Calculations on one Kr atom in Al<sub>2</sub>SiO<sub>5</sub> in the amorphous state (at one cell's bottleneck, in a ring of 5 Al, 1 Si and 6 O atoms, centred 1.09 Å from the nearest atom of the undisturbed glass, closest contact Kr to Al 2.42 Å) with rev-vdW-DF2 on r²SCAN+rVV10 geometries (remark: not checked against measurements; a learned potential made the glass; bonds of the glass change; counted from a lower form of the glass) yield a barrier to diffusion (highest point of the easiest path through the glass, relative to the lowest site) of 4.09 eV.